First-principles data

compound; case; method; remark; O K-edge XANES onset shift (same atom, with defect minus without) [eV]; O K-edge absorption centroid shift relative to the same atom without the defect [eV]
InGaZnO4 quenched into the amorphous state at 3 K ps⁻¹; "O atom (neighbours Zn at 1.84 Å (which has 4 O), Ga at 1.88 Å (5 O), In at 2.14 Å (6 O); 2.32 Å from the defect) at an O vacancy (charge 0; the missing O was bonded to 1 In, 1 Ga and 2 Zn; nearest metals Ga at 1.6 Å, Zn at 1.9 Å, Zn at 2.5 Å, In at 2.5 Å and Ga at 3.5 Å)"; r2SCAN with half a core hole; "such values missed their lab check; a learned potential made the glass"; -1.02; -0.64